InSr3Zn(001) slab in Cmcm, orthorhombic, d_slab = 8.5 Å; r2SCAN+D3(BJ)-ATM+SOC; calculated E_gap: 0.00 eV